Calculated properties

* amorphous ternary oxide containing indium and zinc in a mole ratio of 1 to 5, O atom (bonded to 4 Zn; 3.31 Å from the defect) at an O vacancy holding two H (charge 0; as two H on metals; the missing O was bonded to 4 Zn; nearest metals Zn at 1.7 Å, Zn at 2.0 Å, Zn at 2.1 Å, Zn at 2.6 Å and In at 3.1 Å): HSE06 on r²SCAN geometries (remark: such values missed their lab check; a learned potential made the glass) electric quadrupole coupling constant C_Q of the O-17 nucleus 2.62 MHz